NpPbNa$_{2}$O$_{6}$ in P2$_{1}$/c, monoclinic
functional: r2SCAN shifted to the HSE06 gap
onset of direct absorption at 1 per μm: 3.50 eV
theoretical onset above band gap: 0.79 eV
onset of direct absorption at 10 per μm: 3.96 eV
direct absorption at 589 nm: 0.00 per μm
efficiency of an ideal solar cell 0.5 μm thick by direct absorption: 1.3 %